Computed values

We ran TASK on Al_Si near the interface of SiO2 with the polar (0001) and (000-1) faces of 4H-SiC (0.6 Å into the 4H-SiC from interface 1, the Si face, (0001), of 4H-SiC against SiO2, at a site bonded to 3 C + 1 O) (remark: one site in one model; shallow levels aren't counted) and found that its stable charge state at the VBM of 4H-SiC is 0.00 e and its stable charge state at the CBM of 4H-SiC is -1 e.